| Compound | Case | Functional | Remark | Energy change on moving the solute from a substitutional site in bulk NiSi to the segregation site [eV] |
|---|---|---|---|---|
| MnP-type NiSi with Ag substituted on Si sites at the (011) twin boundary | Si substitutional site, 2.0 Å off the boundary plane, 1 solute/0.66 nm² | r²SCAN | not checked against measurements | 0.09 |
| P substituting for Si at the coincidence interface of Pnma NiSi(010) with Ta-terminated WC-type TaN(0001) | substituting on the most open Si site, one solute atom per 1.42 nm², matched at 5:19 surface cells, rotated by 7.4°, TaN strained by 3.5% and -3% | r²SCAN | not checked against measurements; an idealized interface, with no sites tried inside the TaN | -0.01 |